Within PBEsol on r²SCAN geometries, dissolved Zn in V2N (P-31m) (rich limits set by the pure elements or spontaneous vacancies, ignoring other compounds) (remark: the same calculation in r2SCAN missed its lab check; this route is in doubt) is found to have an equilibrium activation energy Q for diffusion via V vacancies in the V-rich limit, measured from its lowest-energy site of 5.57 eV and an equilibrium activation energy Q for diffusion via V vacancies in the N-rich limit, measured from its lowest-energy site of 3.89 eV.
The mean spectrum of 8 random O atoms in amorphous Ga-Zn-O with Ga:Zn = 5:1 (defect-free quenched configuration #3, spectral broadening 1 eV, measured ZnO peak used as the energy calibration standard) was studied in r²SCAN with half a core hole (remark: not checked against measurements; a learned potential made the glass), where its σ_abs at the only O K-edge peak equals 1.12 Mb.
Within r²SCAN ΔSCF on r²SCAN+rVV10 geometries, a C atom (in C4F3; bonded to C and F, and to O of the surface; C-C 1.34 Å, C-F 1.36 Å, C-surface O 1.26 Å) of reacted hexafluorobutadiene (split into 3 × F (on La) and C4F3 (on La and O)) on clean (0001) surface of hexagonal La2O3 (adsorbate coverage of 0.83 per nm²) (remark: its lab check passed, but had no case like this; other products may be lower; a little less sure, as it converged slowly) is found to have an E_B(C 1s) (adsorbate-free surface E_vac = 0, calibrated to one experimental line) of 293.82 eV.
The adsorbed product of the step MoO2Cl2 → MoOCl2* + O* on clean Cu(111) (adsorbate coverage of 1.14 per nm²) was studied in r²SCAN on r²SCAN+rVV10 geometries (remark: not fully relaxed in its magnetic state; the product may have lower forms), where its WF after adsorption equals 5.09 eV.
Within RPBE, W in place of Ni at the NiAl(110)/Ta(110) (bcc) coincidence interface (solute coverage 1 atom per 0.70 nm², 2:3 coincidence cell, 0° rotation, Ta strained 0.1% and 0.1%) (remark: the same calculation in r2SCAN missed its lab check; an idealized interface, with no sites tried inside the Ta; the conductor would break within itself first) is found to have a Rice-Wang change in work of separation per solute atom, solute on the NiAl fracture surface (negative if embrittling) of 0.76 eV.
the aqueous conversion of [CeF3(OH)(H2O)2]⁻ (roughly octahedral, doublet) to [CeF3(OH)]⁻ (tetrahedral, doublet) (balanced with H2O(l)) was studied in LC-ωPBE-D3(BJ)/SMD//B3LYP-D4 with no outer waters (remark: not checked against measurements), where its standard-state Gibbs free energy change (25 °C) equals -14.6 kJ mol⁻¹.
the reaction SiH3N(CH3)2* → N(CH3)2* + SiH3* on Si-terminated C54-TiSi2(111) precovered with 1.7 C6H6 per nm² (1.82 nm² cell) was studied in harmonic transition-state theory on r²SCAN+rVV10//rev-vdW-DF2 (remark: the same calculation in rev-vdW-DF2 missed its lab check on clean surfaces' barriers; the barrier may be too high, as the path starts above the reactants' lowest state; any barrier to entering the layer is left out; may be too fast, as any rise to the separated fragments isn't counted), where its log10 of the reactive sticking coefficient at 300 °C, neglecting site blocking by the layer equals -0.3.
The reaction Sc(SCH3)3* → Sc vacancy + Sc(SCH3)3(g) at a top Sc atom (originally bonded to 5 F) on ScF3(100) at its fivefold site (1.62 nm² cell) was studied in RPBE//r²SCAN+rVV10 (remark: not checked against measurements; a state may be metastable; includes a rearrangement of the surface; the vacancy's form may be peculiar to r2SCAN+rVV10), where its etch product desorption energy equals 3.56 eV.
The band of the symmetric C-H stretch of CH2 bonded to C and Ru (2 modes per cell) at the reacting site after the step Ru(dmbd)(CO)3 → Ru(dmbd)(CO)2* + CO (dmbd = 2,3-dimethylbutadiene) on (0001)-oriented α-Al2O3 with a hydroxylated surface (15.3 bridging OH sites/nm²) (computational cell 1.4 nm² in area) was studied in rev-vdW-DF2 (remark: the product may have lower forms), where its average length of the stretching bonds equals 1.097 angstrom.
Within HSE06, the v_O–Hf_Y center in C-type yttrium oxide (charge 0, spin 1/2, on the Y site with 6 O at a mean 2.28 Å, about C1 symmetry, nucleus: O with 4 Y at 2.23 to 2.29 Å, 4.51 Å from the atom with the most spin) is found to have a smallest-magnitude principal value of the ¹⁷O hyperfine tensor of -6.76 MHz, an intermediate-magnitude principal value of the ¹⁷O hyperfine tensor of -6.88 MHz, a ¹⁷O A-tensor eigenvalue of largest magnitude of -11.5 MHz and a core spin-polarisation contribution to A_iso(¹⁷O) of 0.91 MHz.
Within LDA, a bilayer of MoSiGeN4 (N-Si-N-Mo-N-Ge-N from the bottom) on MoSi2N4 midway between AbBcBbA BaAcAaB and AbBcBbA CbBaBbC stacking (registry given bottom first, anions in caps, strained to a shared lattice constant a) (remark: not checked against measurements) is found to have a relative stacking energy, referenced to AbBcBbA BaAcAaB of 35.51 meV per unit cell, a d_int (distance between the layers' facing atomic planes) of 3.110 angstrom and an electrostatic potential offset between vacuum plateaus (top minus bottom) of -568.5 mV.
OH⁻-mediated scission of the Si–Sb bond in Si(OH)3–SbH2 in water (Si:Sb cluster model) (microsolvated by 3 extra waters, 1 mol/L etchant, associative route) was studied in PBE0-D3(BJ)/SMD//B3LYP-D4 (remark: this method missed its lab check; in ωB97M-V/SMD it lies below a neighboring minimum, so is no barrier from that side), where its ΔG‡(TS2) with respect to the separated reactants for Si–Sb bond scission at 25 °C equals 4.7 kJ mol⁻¹.